DFT results

GGA-PBEsol predicts that a neutral Ti vacancy (next to 1 Co, 5 Pt, 5 Si and 4 Ti) in Ti4CoPt3Si4 [Pm] (24-atom cell) has a near-Fermi-level density of states (DOS, window half-width ≈ 0.4 eV) of 0.681 states/eV per atom. MS-B86bl gives the (11-20) surface of trigonal ZrTi3C2S2 [No. 156] (film thickness 8.1 Å) (remark: doubtful: it includes the strain energy of another functional's geometry) a surface energy γ of 2.18 J/m^2. rMS-RPBEl predicts that hexagonal BaSrRu2O6 [No. 194] (remark: doubtful: it includes the strain energy of another functional's geometry) has a formation energy per atom of -1.64 eV atom⁻¹. HSE gives the (11-20) surface of trigonal NiAl5 [No. 164] (film thickness 5.6 Å) (remark: doubtful: it includes the strain energy of another functional's geometry) a surface energy γ of 1.19 J/m^2. r²SCAN gives the (001) surface of tetragonal protactinium tetrachloride [No. 141] (film thickness 11.2 Å) (remark: doubtful: it includes the strain energy of another functional's geometry) a surface energy γ of 0.04 J/m^2. optB88-vdW predicts that a Zn dopant on an Al site (site 1 of 3) in orthorhombic PtCuAl6 [No. 47] (1 out of 24) (remark: doubtful: it includes the strain energy of another functional's geometry) has a substitution energy E_sub of 0.33 eV. SevenNet-l3i5 (machine-learned potential) gives hexagonal La3ZnAl3Si2 [No. 189] an atomic volume of 22.4 Å³ per atom. HSE gives orthorhombic HfTiSi2O8 [No. 44] a computed band-gap energy of 3.70 eV.